Simulation summary

When a surface Ru atom (bonded to H, 6 Al and 4 Ru, and to C of the adsorbate; 0.1 Å above the adsorbate-free surface's top heavy atom) beside intact adsorbed pyridine on clean RuAl(110) slab (areal coverage of 1.00 per square nanometer) is calculated with PBEsol ΔSCF on r2SCAN+rVV10 geometries (remark: its lab check passed, but had no case like this), the binding energy offset of the ruthenium 3d5/2 photoemission peak from the substrate's own peak is 0.11 eV.